Formula; Symmetry; Case; Functional; Remark; Surface formation energy [J/m²]
VNb4C5 (110) surface; C2/m, No. 12; 8.8 Å thin film; HSE06 hybrid DFT; doubtful: it includes the strain energy of another functional's geometry; 3.2